{"formula": "AsIn3Se6", "sg": "P-1", "case": "N_Se defect", "xc": "the study of a defect (r2SCAN+rVV10, against HSE06's band edges, with one trapped carrier's self-interaction removed)", "mid-gap defect formation energy in the most favourable chemical-potential limit [eV]": 2.82}
{"formula": "russellite Bi2O6W", "case": "Cl_i defect", "xc": "the study of a defect (r2SCAN, against HSE06's band edges)", "mid-gap defect formation energy in the most favourable chemical-potential limit [eV]": 3.70, "chlorine interstitial defect formation energy relative to the pure element, with the Fermi level at midgap [eV]": 2.50}